Simulation summary

According to HSE06 with spin–orbit coupling, electron carriers in BaCaTa₂O₇ (space group Immm, no. 71) has a thermopower at 900 K for a doping level of 1e+18 cm⁻³ of -627 uV/K, a thermopower at 900 K for a doping level of 1e+19 cm⁻³ of -429 uV/K, a thermopower at 900 K for a doping level of 1e+20 cm⁻³ of -235 uV/K and a thermopower at 900 K for a doping level of 1e+21 cm⁻³ of -66 uV/K.